First-principles data

V2Al (Cmcm) was studied in GGA-PBEsol, where its density of states N(E) averaged over approximately E_F ± 0.2 eV equals 0.895 states/eV per atom.
Within r²SCAN, SrCuMnGe2 (I-4m2) is found to have a density of states N(E) averaged over approximately E_F ± 0.2 eV of 0.237 states/eV per atom, a spin polarisation near the Fermi level of 37.19 %, an isotropic shear modulus μ (Hill approximation) of 49.44 GPa, a VRH Young's modulus of 120.8 GPa, an elastic constant C11 of 149.2 GPa and an elastic constant C12 of 22.42 GPa.
Ag3Ni3Al (R3m) (keeping the Ag3Cu3Al lattice) was studied in r²SCAN, where its density of states N(E) averaged over approximately E_F ± 0.2 eV equals 0.665 states/eV per atom, its spin polarisation near the Fermi level equals -19.32 % and its maximum site-projected spin moment equals 0.594 μB.
Cd2GeSiAs4 (I-42m) (on the lattice of Cd2SnSiAs4) was studied in LDA, where its density of states N(E) averaged over approximately E_F ± 0.2 eV equals 0.261 states/eV per atom.